Simulation summary

When KTaS3 [Cc] (element: K) is calculated with PBEsol, harmonic, the root-mean-square displacement of K along one axis at 298 K by PBEsol is 0.212 Å.

When RbK3S2 [P-4m2] (element: K) is calculated with PBEsol, harmonic, the root-mean-square displacement of K along one axis at 298 K by PBEsol is 0.160 Å.

We ran PBEsol, harmonic on KMgAlP2 [I-4m2] (element: K) and found that its root-mean-square displacement of K along one axis at 298 K by PBEsol is 0.180 Å.